Simulation summary

1. InGaZnO4 (amorphous, quench rate = 270 K/ps), O atom (bonded to 1 Ga and 3 Zn; 2.64 Å from the defect) at an O vacancy holding one H (charge -1; as H on metal; the missing O was bonded to 1 In, 1 Ga and 2 Zn; nearest metals Zn at 1.8 Å, In at 2.0 Å, Ga at 2.2 Å, Zn at 2.3 Å and In at 3.4 Å): HSE06 on r2SCAN geometries (remark: such values missed their lab check; a learned potential made the glass; it may ionize in a larger cell; metals trap two of the electrons, and in HSE06 such forms are almost never as stable as charge +1; includes a lasting rearrangement of the glass) nuclear quadrupole coupling constant C_Q of ¹⁷O -2.41 MHz